First-principles data

Within r2SCAN+rVV10, orthorhombic Ca₃GeSe₂S₂ in No. 36 is found to have a ρ of 3.55 g cm⁻³ and a cohesive energy of the solid of 4.63 eV per atom.

Within r2SCAN+rVV10, AgAsSe in Pnma is found to have a ρ of 5.78 g cm⁻³, a decomposition energy (negative if stable) of 48 meV per atom and a cohesive energy of the solid of 3.04 eV per atom.

orthorhombic CaHg₂Cd₃F₁₂ in No. 25 was studied in r2SCAN+rVV10, where its ρ equals 6.97 g cm⁻³, its decomposition energy (negative if stable) equals 8 meV per atom and its cohesive energy of the solid equals 3.55 eV per atom.

NiSb2O4 in P42/mbc was studied in r2SCAN+U, where its ρ equals 5.75 g cm⁻³ and its decomposition energy (negative if stable) equals -28 meV per atom.

cubic La₃InO₆ in No. 206 was studied in r2SCAN meta-GGA, where its ρ equals 6.11 g cm⁻³ and its cohesive energy of the solid equals 6.26 eV per atom.

Within r2SCAN+U, triclinic CuNbO₃ in No. 2 is found to have a ρ of 5.02 g cm⁻³ and a decomposition energy (negative if stable) of 19 meV per atom.

tetragonal NaIrSi in No. 129 was studied in r2SCAN meta-GGA, where its ρ equals 7.10 g cm⁻³, its decomposition energy (negative if stable) equals -1 meV per atom, its cohesive energy of the solid equals 4.85 eV per atom and its DOS at the Fermi level equals 0.18 per eV per atom.

cubic ScPd₄In₃ in No. 229 was studied in r2SCAN meta-GGA, where its ρ equals 9.66 g cm⁻³, its decomposition energy (negative if stable) equals 46 meV per atom, its cohesive energy of the solid equals 4.13 eV per atom and its DOS at the Fermi level equals 0.45 per eV per atom.

Within r2SCAN+rVV10, KNbTe2 in P21/m is found to have a ρ of 5.73 g cm⁻³, a decomposition energy (negative if stable) of 51 meV per atom, a cohesive energy of the solid of 3.95 eV per atom and a DOS at the Fermi level of 0.29 per eV per atom.

CsLiNb22Bi4 in P4mm (no spin) was studied in r2SCAN+rVV10, where its ρ equals 8.50 g cm⁻³, its cohesive energy of the solid equals 5.82 eV per atom and its DOS at the Fermi level equals 0.932 per eV per atom.

Within r2SCAN meta-GGA, tetragonal CsSrRu₄As₄ in No. 123 is found to have a ρ of 6.90 g cm⁻³.

Within r2SCAN meta-GGA, cubic Ba₂HfZrO₆ in No. 225 is found to have a ρ of 7.22 g cm⁻³, a decomposition energy (negative if stable) of 0 meV per atom and a cohesive energy of the solid of 6.94 eV per atom.